First-principles data

[r²SCAN with spin–orbit coupling] iron platinum germanide (Fe5Pt6Ge) [Immm]: orbital moments (spins along a, Ge) = -0.008 μB, orbital moments (spins along b, Ge) = -0.006 μB
[r²SCAN with spin–orbit coupling] NiRhCu3 [Cc]: orbital moments (spins along [−0.78 0 1], Ni) = 0.047 μB, orbital moments (spins along [−0.78 0 1], Rh) = 0.027 μB, orbital moments (spins along b, Rh) = 0.027 μB
[r²SCAN with spin–orbit coupling] rock-salt MnO [Fm-3m]: orbital moments (spins along [1 1 −1], Mn) = 0.003 μB, orbital moments (spins along [1 −1 0], Mn) = 0.002 μB
[r²SCAN with spin–orbit coupling] FeIr6Zn intermetallic [P4/mmm]: orbital moments (spins along c, Fe) = 0.086 μB, orbital moments (spins along a, Fe) = 0.067 μB
[r²SCAN with spin–orbit coupling] magnesium scandium vanadium sulfide (Mg2Sc3VS8) [R-3m]: orbital moments (spins along [0.04 −0.04 1], V) = -0.034 μB
[r²SCAN with spin–orbit coupling] LaYCo10 [Pmmm]: orbital moments (spins along a, La) = -0.027 μB, orbital moments (spins along a, Y) = -0.030 μB, orbital moments (spins along c, La) = -0.019 μB, orbital moments (spins along c, Y) = -0.025 μB
[r²SCAN with spin–orbit coupling] aluminum titanium chloride (Al2TiCl8) [C2/c]: orbital moments (spins along [0.20 0 1], Ti) = -0.029 μB
[r²SCAN with spin–orbit coupling] Ni5Ru intermetallic [Pmmn]: orbital moments (spins along c, Ru) = 0.053 μB, orbital moments (spins along a, Ru) = 0.055 μB
[r²SCAN with spin–orbit coupling] titanium iron germanide (TiFeGe2) [P4/nmm]: orbital moments (spins along c, Fe) = 0.057 μB, orbital moments (spins along a, Ti) = 0.012 μB, orbital moments (spins along a, Fe) = 0.061 μB
[r²SCAN with spin–orbit coupling] lithium iron phosphide (LiFeP) [P4/nmm]: orbital moments (spins along c, Fe) = 0.042 μB, orbital moments (spins along [110], Fe) = 0.049 μB
[r²SCAN with spin–orbit coupling] Zr3Fe intermetallic [C2/m]: orbital moments (spins along [0.43 0 1], Fe) = 0.035 μB, orbital moments (spins along b, Fe) = 0.030 μB
[r²SCAN with spin–orbit coupling] thorium iron germanide (ThFe2Ge2) [I4/mmm]: orbital moments (spins along [110], Fe) = 0.098 μB